Zn$_4$CrSe$_5$ [Cm] was studied in r²SCAN, where its Zn 3d orbital occupancy per atom equals 10, its Zn 3d-band center vs. E$_F$ (occupied states) equals -7.35 eV, its Cr 3d orbital occupancy per atom equals 4.7, its Cr 3d-band center vs. E$_F$ (occupied states) equals -1.69 eV, its Se 4p orbital occupancy per atom equals 5.1 and its Se 4p-band center vs. E$_F$ (occupied states) equals -3.44 eV.
Within r²SCAN+U, Sr$_2$MnF$_6$ [P4$_2$/mnm] is found to have a m$_h$* (ab plane) of 9.5 m0.
Within r²SCAN, MgTi$_2$Mo [P4/mmm] is found to have an avg. Bader charge (Ti) of 0.56 e and an avg. Bader charge (Mo) of -2.16 e.
Within r²SCAN, Sr$_5$Pt$_2$In [I4/mcm] is found to have a modulus of rigidity (G) of 17.4 GPa, a Young's modulus of 44.5 GPa, a lateral contraction ratio ν of 0.28, a crystal density of 5.93 g/cm^3, a bulk modulus under hydrostatic loading of 33.5 GPa and a universal anisotropic index of 0.42.